hydrogen-free silicon oxycarbide glass with 9 atomic percent carbon (simulated as Si42C10O64), one Ne atom, bottleneck geometry for a single cell: centre to nearest atom of the empty glass 1.73 Å, ring composition 6 Si, 1 C and 5 O, shortest guest–glass separation Ne···O 2.27 Å by PBE0-D3(BJ) on r2SCAN+rVV10 geometries (remark: not checked against measurements; the glass is a bond-switching model) -> permeation activation energy EP (maximum along the most favorable pathway through the glass, measured from the free gas) 1.25 eV, diffusion barrier (highest point on the lowest-barrier path through the glass, relative to the lowest-energy site) 1.34 eV
hydrogenated amorphous carbon (a-C:H) with 36% H (modelled as C96H54), one CO molecule, at one cell's bottleneck, centred 1.78 Å from the nearest atom of the undisturbed glass, closest contact C to H 1.85 Å by PBE0-D3(BJ) on r2SCAN+rVV10 geometries (remark: not checked against measurements; the glass is a bond-switching model; for the intact gas, which may also react with the glass; a lower path may be missing) -> permeation activation energy EP (maximum along the most favorable pathway through the glass, measured from the free gas) 1.02 eV, diffusion barrier (highest point on the lowest-barrier path through the glass, relative to the lowest-energy site) 1.35 eV
Si40C44H60 model of a-SiC:H at 42 at% H, one H2O molecule, at the migration bottleneck of one glass model, centred 1.59 Å from the nearest atom before gas insertion, tightest contact 1.77 Å from guest H to host H by rev-vdW-DF2 on r2SCAN+rVV10 geometries (remark: not checked against measurements; the glass is a bond-switching model; what the saddle joins is unconfirmed; the barrier is only a lower bound for its path; a lower path may be missing) -> permeation activation energy EP (maximum along the most favorable pathway through the glass, measured from the free gas) 0.50 eV, diffusion barrier (highest point on the lowest-barrier path through the glass, relative to the lowest-energy site) 0.85 eV
methylated silica glass (SiCOH) with equal numbers of methyl groups and Si atoms (simulation cell Si22C22O33H66), one HCl molecule, at the bottleneck of one simulation cell, centered 1.94 Å from the nearest atom of the unperturbed glass, shortest guest–host contact H···O 1.60 Å by r2SCAN+rVV10 (remark: not checked against measurements; the glass is a bond-switching model; a lower path may be missing) -> permeation activation energy EP (maximum along the most favorable pathway through the glass, measured from the free gas) 0.31 eV, diffusion barrier (highest point on the lowest-barrier path through the glass, relative to the lowest-energy site) 0.67 eV, zero-point energy correction to the permeation barrier 0.06 eV
amorphous SiO2 of ordinary density, built by bond switching, one CH4 molecule, at one cell's bottleneck, in a ring of 8 Si and 8 O atoms, centred 2.13 Å from the nearest atom of the undisturbed glass, closest contact H to O 2.18 Å by r2SCAN+rVV10 (remark: not checked against measurements; the glass is a bond-switching model) -> permeation activation energy EP (maximum along the most favorable pathway through the glass, measured from the free gas) 1.35 eV, diffusion barrier (highest point on the lowest-barrier path through the glass, relative to the lowest-energy site) 1.66 eV, zero-point energy correction to the permeation barrier 0.14 eV
porous carbon-doped oxide (SiCOH) with a methyl-to-silicon ratio of 2:3 (Si27C18O45H54 supercell), one CO2 molecule, at the bottleneck of one simulation cell, centered 2.39 Å from the nearest atom of the unperturbed glass, shortest guest–host contact O···H 2.54 Å by PBE0-D3(BJ) on r2SCAN+rVV10 geometries (remark: not checked against measurements; the glass is a bond-switching model; the gas only turns or shifts at the saddle; a lower path may be missing; the top is approximate, as no saddle converged) -> permeation activation energy EP (maximum along the most favorable pathway through the glass, measured from the free gas) -0.18 eV, diffusion barrier (highest point on the lowest-barrier path through the glass, relative to the lowest-energy site) 0.16 eV
phosphosilicate glass with one P to eight Si (modelled as Si32P4O74), one CH4 molecule, at one cell's bottleneck, in a ring of 7 Si, 2 P and 9 O atoms, centred 1.8 Å from the nearest atom of the undisturbed glass, closest contact H to O 2.02 Å by PBE0-D3(BJ) on r2SCAN+rVV10 geometries (remark: not checked against measurements; the glass is a bond-switching model) -> permeation activation energy EP (maximum along the most favorable pathway through the glass, measured from the free gas) 1.69 eV, diffusion barrier (highest point on the lowest-barrier path through the glass, relative to the lowest-energy site) 1.98 eV
a-SiO_x with x = 1.5 (simulation cell: Si44O66), one H2 molecule, single-cell bottleneck in a ring containing 7 silicon and 7 oxygen atoms, center-to-nearest-atom distance 2.29 Å in the pristine glass, closest approach 2.36 Å between H and O by r2SCAN+rVV10 (remark: not checked against measurements; the glass is a bond-switching model) -> permeation activation energy EP (maximum along the most favorable pathway through the glass, measured from the free gas) 0.30 eV, diffusion barrier (highest point on the lowest-barrier path through the glass, relative to the lowest-energy site) 0.44 eV, zero-point energy correction to the permeation barrier 0.10 eV
hydrogenated amorphous silicon carbon nitride (SiCN:H) with 39 at.% H (model composition Si36N22C28H54), one NH3 molecule by PBE0-D3(BJ) on r2SCAN+rVV10 geometries (remark: not checked against measurements; the glass is a bond-switching model; in some cells a lower path may be missing) -> overall permeation barrier along the optimal minimum-energy path (MEP) through the glass, referenced to the isolated gas species (5-cell median) 0.17 eV, median percolation barrier for diffusion through 5 glass cells, each measured from its deepest site 0.86 eV
HfO2 in non-crystalline form, one Ar atom, single-cell bottleneck in a ring containing 5 hafnium and 5 oxygen atoms, center-to-nearest-atom distance 1.35 Å in the pristine glass, closest approach 2.39 Å between Ar and O by r2SCAN+rVV10 (remark: not checked against measurements; a learned potential made the glass; bonds of the glass change; a lower path may be missing) -> permeation activation energy EP (maximum along the most favorable pathway through the glass, measured from the free gas) 6.86 eV, diffusion barrier (highest point on the lowest-barrier path through the glass, relative to the lowest-energy site) 5.28 eV, zero-point energy correction to the permeation barrier 0.04 eV
Ga2O3 in non-crystalline form, one H2O molecule, at the bottleneck of one simulation cell, centered 1.86 Å from the nearest atom of the unperturbed glass, shortest guest–host contact H···O 1.37 Å by r2SCAN on r2SCAN+rVV10 geometries (remark: not checked against measurements; a learned potential made the glass; for the intact gas, which may also react with the glass; the gas reacts beyond the saddle; one of the path's saddles is unconfirmed, so the barrier may be too low) -> permeation activation energy EP (maximum along the most favorable pathway through the glass, measured from the free gas) 2.39 eV
amorphous SiOCN with 11% H (modelled as Si40O40N18C10H14), one CO2 molecule, at one cell's bottleneck, in a ring of 10 Si, 3 C and 7 O atoms, centred 1.48 Å from the nearest atom of the undisturbed glass, closest contact O to H 2.06 Å by rev-vdW-DF2 on r2SCAN+rVV10 geometries (remark: not checked against measurements; the glass is a bond-switching model; for the intact gas, which may also react with the glass) -> permeation activation energy EP (maximum along the most favorable pathway through the glass, measured from the free gas) 0.76 eV, diffusion barrier (highest point on the lowest-barrier path through the glass, relative to the lowest-energy site) 1.26 eV
bridged organosilica glass (SiCOH) with 25% CH2 and 75% O bridges (simulated as Si32C16O48H32), one Xe atom, at the bottleneck window of one cell, a ring made up of 12 Si, 3 C and 9 O, centered 1.57 Å from the nearest atom of the guest-free glass, shortest contact r(Xe···H) = 2.62 Å by PBE0-D3(BJ) on r2SCAN+rVV10 geometries (remark: not checked against measurements; the glass is a bond-switching model) -> permeation activation energy EP (maximum along the most favorable pathway through the glass, measured from the free gas) 0.81 eV, diffusion barrier (highest point on the lowest-barrier path through the glass, relative to the lowest-energy site) 1.26 eV
non-crystalline sp² BN, one N2 molecule, at one cell's bottleneck, in a ring of 5 B and 5 N atoms, centred 1.93 Å from the nearest atom of the undisturbed glass, closest contact N to B 1.95 Å by rev-vdW-DF2 on r2SCAN+rVV10 geometries (remark: not checked against measurements; the glass is a bond-switching model; for the intact gas, which may also react with the glass) -> permeation activation energy EP (maximum along the most favorable pathway through the glass, measured from the free gas) 5.30 eV, diffusion barrier (highest point on the lowest-barrier path through the glass, relative to the lowest-energy site) 5.68 eV
fluorinated silicate glass (SiOF) containing 7 at.% F (Si36F8O68 cell), one He atom, single-cell bottleneck in a ring containing 11 silicon and 11 oxygen atoms, center-to-nearest-atom distance 2.21 Å in the pristine glass, closest approach 2.42 Å between He and O by rev-vdW-DF2 on r2SCAN+rVV10 geometries (remark: not checked against measurements; the glass is a bond-switching model) -> permeation activation energy EP (maximum along the most favorable pathway through the glass, measured from the free gas) 0.16 eV, diffusion barrier (highest point on the lowest-barrier path through the glass, relative to the lowest-energy site) 0.22 eV
AlN in non-crystalline form, one He atom by PBE0-D3(BJ) on r2SCAN+rVV10 geometries (remark: not checked against measurements; a learned potential made the glass; in some cells counted from a lower form of the glass) -> overall permeation barrier along the optimal minimum-energy path (MEP) through the glass, referenced to the isolated gas species (5-cell median) 2.34 eV, median percolation barrier for diffusion through 5 glass cells, each measured from its deepest site 1.82 eV
amorphous Si3N4, one Ne atom, at one cell's bottleneck, in a ring of 5 Si and 5 N atoms, centred 1.69 Å from the nearest atom of the undisturbed glass, closest contact Ne to N 2.07 Å by r2SCAN+rVV10 (remark: not checked against measurements; a learned potential made the glass) -> permeation activation energy EP (maximum along the most favorable pathway through the glass, measured from the free gas) 4.06 eV, diffusion barrier (highest point on the lowest-barrier path through the glass, relative to the lowest-energy site) 3.54 eV, zero-point energy correction to the permeation barrier 0.06 eV
amorphous Si:H at 10 at.% H concentration (cell composition H12Si108), one NH3 molecule, at the migration bottleneck of one glass model, centred 1.72 Å from the nearest atom before gas insertion, tightest contact 1.70 Å from guest H to host H by r2SCAN+rVV10 (remark: not checked against measurements; a learned potential made the glass; for the intact gas, which may also react with the glass; what the saddle joins is unconfirmed; a lower path may be missing; the top is approximate, as no saddle converged) -> permeation activation energy EP (maximum along the most favorable pathway through the glass, measured from the free gas) 1.55 eV, diffusion barrier (highest point on the lowest-barrier path through the glass, relative to the lowest-energy site) 1.70 eV, zero-point energy correction to the permeation barrier 0.09 eV
borophosphosilicate glass with three B and two P to 14 Si (modelled as Si28B6P4O75), one H2 molecule, at one cell's bottleneck, in a ring of 7 Si, 1 B, 3 P and 11 O atoms, centred 2.42 Å from the nearest atom of the undisturbed glass, closest contact H to O 2.25 Å by r2SCAN+rVV10 (remark: not checked against measurements; the glass is a bond-switching model) -> permeation activation energy EP (maximum along the most favorable pathway through the glass, measured from the free gas) 0.12 eV, diffusion barrier (highest point on the lowest-barrier path through the glass, relative to the lowest-energy site) 0.27 eV, zero-point energy correction to the permeation barrier 0.12 eV
borosilicate glass with four B to 15 Si (modelled as Si30B8O72), one Ar atom, at one cell's bottleneck, in a ring of 8 Si and 8 O atoms, centred 2.04 Å from the nearest atom of the undisturbed glass, closest contact Ar to O 2.73 Å by r2SCAN+rVV10 (remark: not checked against measurements; the glass is a bond-switching model) -> permeation activation energy EP (maximum along the most favorable pathway through the glass, measured from the free gas) 0.85 eV, diffusion barrier (highest point on the lowest-barrier path through the glass, relative to the lowest-energy site) 1.12 eV, zero-point energy correction to the permeation barrier 0.02 eV
a-SiN:H with 20 at.% H (Si44N62H26 model), one HF molecule, single-cell bottleneck in a ring containing 8 silicon and 8 nitrogen atoms, center-to-nearest-atom distance 1.42 Å in the pristine glass, closest approach 1.31 Å between H and N by PBE0-D3(BJ) on r2SCAN+rVV10 geometries (remark: not checked against measurements; the glass is a bond-switching model; for the intact gas, which may also react with the glass; one of the path's saddles is unconfirmed, so the barrier may be too low) -> permeation activation energy EP (maximum along the most favorable pathway through the glass, measured from the free gas) 0.28 eV, diffusion barrier (highest point on the lowest-barrier path through the glass, relative to the lowest-energy site) 0.96 eV
amorphous SiBCN with 8% H (modelled as Si28B24N54C8H10), one CO2 molecule, at one cell's bottleneck, centred 2.43 Å from the nearest atom of the undisturbed glass, closest contact O to H 1.92 Å by r2SCAN+rVV10 (remark: not checked against measurements; the glass is a bond-switching model; for the intact gas, which may also react with the glass; the gas reacts beyond the saddle) -> permeation activation energy EP (maximum along the most favorable pathway through the glass, measured from the free gas) 0.48 eV, diffusion barrier (highest point on the lowest-barrier path through the glass, relative to the lowest-energy site) 1.11 eV, zero-point energy correction to the permeation barrier 0.01 eV
Si4O5N2 in non-crystalline form, one Ar atom, bottleneck geometry for a single cell: centre to nearest atom of the empty glass 1.83 Å, ring composition 8 Si, 4 N and 4 O, shortest guest–glass separation Ar···O 2.45 Å by r2SCAN on r2SCAN+rVV10 geometries (remark: not checked against measurements; a learned potential made the glass) -> permeation activation energy EP (maximum along the most favorable pathway through the glass, measured from the free gas) 3.23 eV, diffusion barrier (highest point on the lowest-barrier path through the glass, relative to the lowest-energy site) 2.99 eV
hydrogenated amorphous silicon carbon nitride (SiCN:H) with 21 at.% H (model composition Si46N32C26H28), one CH4 molecule, bottleneck site of one cell, centred 1.18 Å from the nearest atom of the original gas-free glass, encircled by 10 Si, 4 C and 6 N ring atoms, nearest contact hydrogen to hydrogen at 1.65 Å by PBE0-D3(BJ) on r2SCAN+rVV10 geometries (remark: not checked against measurements; the glass is a bond-switching model; for the intact gas, which may also react with the glass) -> permeation activation energy EP (maximum along the most favorable pathway through the glass, measured from the free gas) 2.63 eV, diffusion barrier (highest point on the lowest-barrier path through the glass, relative to the lowest-energy site) 2.55 eV